Simulation summary

## MgSc2GeO6 in R3
optB86b-vdW results
calculated widest gap near the Fermi level: 4.501 eV
calculated gap between filled and empty levels: 4.501 eV

## MgSiO3 post-perovskite in Cmcm, As-on-Mg substitution (AsMg), substituted fraction x = 1/6
DD-RSH-CAM results
remark: doubtful
calculated widest gap near the Fermi level: 3.876 eV
experimental value: undoped MgSiO3 (enstatite, Pbca): band gap = 8.8 eV (300 K, normal-incidence specular reflectance)

## Mg2Zn5S6Se in R3m, Cu substituting for Zn (site 5 of 5), 1 in 15
DFT-r2SCAN results
remark: doubtful: the moment doesn't fit the electron count, so bands are partly filled on this k-mesh
calculated widest gap near the Fermi level: 2.242 eV
calculated gap between filled and empty levels: 0.000 eV

## ordered ZnSi0.5Ge0.5P2 in I-4, neutral Zn monovacancy (VZn) (site 2 of 2), simulation box of 40 atoms
r2SCAN+rVV10+SOC results
calculated widest gap near the Fermi level: 1.246 eV
calculated gap between filled and empty levels: 0.000 eV